Relaxed structures from a DFT study of Nb on Hf's site next to interstitial F in HfO2 (P21/c)

They can include metastable forms, forms that only their symmetry keeps from distorting, and reference structures, such as a clean host or a free molecule. Many lattices were held, and may come from another functional. Learned potentials proposed many of the starting structures, and made any amorphous part.

A supercell with the defect (1 F, 47 Hf, 1 Nb and 96 O atoms, charge -2, net moment 2 μB), relaxed in HSE06:
145
Lattice="-4.2489 10.3633 -5.2169 4.2489 10.3633 5.2169 11.0918 -5.1816 -5.2374" pbc="T T T"
Hf 7.822 5.463 -8.919
F 8.354 7.588 -8.336
O 6.126 6.502 -7.933
O 6.633 3.815 -7.733
O 6.576 9.089 -7.71
O 8.486 0.848 -7.043
O 3.356 6.056 -7.032
O 8.48 11.224 -7.033
Hf 5.109 4.982 -6.768
O 8.378 5.803 -6.842
Hf 5.067 10.153 -6.75
Hf 7.361 7.549 -6.386
Hf 7.317 2.359 -6.325
Hf 2.176 7.566 -6.304
O 9.004 -1.711 -6.014
O 9.071 3.354 -6.025
O 3.911 3.477 -6.046
O -1.214 8.659 -6.007
O 3.888 8.655 -6.019
O 9.055 8.651 -6.042
O 5.742 1.25 -5.361
O 0.699 11.614 -5.35
O 10.86 11.631 -5.358
O 10.818 -3.908 -5.282
O 10.864 1.25 -5.349
O 0.621 6.428 -5.34
O 5.742 6.444 -5.342
O 10.848 6.439 -5.342
O 5.752 11.63 -5.35
O 6.222 3.922 -5.116
O 1.093 9.097 -5.082
O 6.22 9.106 -5.127
O -1.866 11.566 -4.829
O 8.034 1.713 -4.416
O 2.935 6.898 -4.424
O 8.04 6.94 -4.424
O 2.966 12.073 -4.427
O 8.059 12.093 -4.434
Hf 4.649 2.809 -4.163
Hf 4.661 7.98 -4.158
Hf -0.618 13.092 -4.17
Hf 4.657 13.176 -4.155
Hf 9.786 -2.368 -4.139
Hf 9.763 2.784 -4.139
Hf -0.461 7.988 -4.12
Hf 9.768 7.989 -4.149
Hf 9.787 13.192 -4.149
Hf 6.856 0.21 -3.695
Hf 11.998 0.214 -3.719
Hf 1.75 5.383 -3.703
Hf 6.879 5.414 -3.724
Hf 12 5.399 -3.697
Hf 1.752 10.586 -3.706
Hf 6.881 10.579 -3.728
Hf 11.995 10.575 -3.707
Hf 6.88 15.771 -3.702
O 8.55 -0.88 -3.412
O 3.466 4.289 -3.411
O 8.599 4.318 -3.443
O 3.476 9.49 -3.423
O 8.6 9.501 -3.438
O 3.461 14.664 -3.419
O 8.582 14.677 -3.432
O -1.657 9.407 -3.325
O 5.308 1.35 -2.75
O 5.315 11.698 -2.75
O 10.429 1.347 -2.734
O 0.192 6.513 -2.726
O 5.304 6.513 -2.731
O 10.425 6.515 -2.736
O 0.153 11.669 -2.723
O 10.426 11.682 -2.749
O 5.298 16.884 -2.733
O 0.66 3.876 -2.573
O 5.75 -1.32 -2.486
O 5.784 3.859 -2.499
O 10.903 3.853 -2.505
O 0.691 9.019 -2.484
O 5.787 9.027 -2.519
O 10.89 9.021 -2.501
O 0.675 14.199 -2.472
O 5.777 14.218 -2.526
O 2.582 0.944 -2.049
O 7.623 11.233 -1.852
O 7.61 0.891 -1.826
O 2.498 6.048 -1.811
O 7.622 6.055 -1.837
O 12.733 6.056 -1.813
O 2.5 11.246 -1.825
O 2.501 16.421 -1.825
Hf 4.216 10.142 -1.552
Hf 4.154 -0.17 -1.53
Hf -0.869 4.925 -1.522
Hf 4.198 4.931 -1.512
Hf 9.338 4.97 -1.546
Hf -0.904 10.102 -1.479
Hf 9.329 10.141 -1.544
Hf -0.874 15.344 -1.538
Hf 4.208 15.327 -1.543
Nb 1.31 2.324 -1.136
Hf 6.436 2.383 -1.091
Hf 11.578 2.384 -1.099
Hf 6.428 7.539 -1.099
Hf 1.326 7.55 -1.086
Hf 11.559 7.556 -1.085
Hf 1.312 12.735 -1.091
Hf 6.453 12.743 -1.125
Hf 1.333 17.932 -1.086
O 3.003 3.46 -0.78
O 8.158 3.48 -0.811
O 13.297 3.47 -0.823
O 8.143 8.636 -0.827
O 3.039 8.652 -0.807
O 3.034 13.831 -0.804
O 4.876 11.623 -0.151
O 4.861 6.416 -0.122
O 9.983 6.432 -0.13
O 5.311 3.883 0.125
O 10.477 3.93 0.093
O 0.227 3.954 0.124
O 0.241 9.109 0.131
O 5.343 9.087 0.081
O 10.442 9.1 0.107
O 0.248 14.291 0.126
O 5.36 14.282 0.074
O 0.266 19.493 0.129
O 7.216 12.059 0.693
O 2.05 6.944 0.811
O 7.174 6.864 0.772
O 12.285 6.915 0.797
O 2.069 12.075 0.791
O 2.084 17.238 0.785
Hf 3.781 8.002 1.085
Hf 8.878 7.981 1.074
Hf 3.791 13.17 1.074
Hf 5.972 5.364 1.515
Hf 6.013 10.597 1.471
O 2.726 4.465 1.731
O 7.7 9.449 1.78
O 2.614 9.491 1.82
O 2.585 14.636 1.82
O 4.456 6.54 2.495
O 4.383 11.656 2.452
O 4.933 9.041 2.718
Hf 3.4 10.185 3.714
